Calculated properties

compound; space group; theory; result
ordered TeI₀.₅Cl₀.₅; No. 12; a calculation of effective masses (r2SCAN on HSE06+D3's structure, without spin-orbit coupling); "hole effective mass in the lightest direction 0.42 m0; effective hole mass m_h* along the direction of largest mass 3.14 m0; splitting between the top two valence bands at the VBM 0.10 eV; minimum CB to CB+1 separation ΔE_min around the CBM 0.36 eV; smallest separation ΔE_min to the next band for near-edge hole states 0.01 eV; direction-averaged effective mass of electrons or holes, whichever is heavier (r2SCAN) 0.84 m0"
intermetallic La₃Ga; No. 63; PBE, from the Fermi surface; mean plasma energy ħω_p 2.42 eV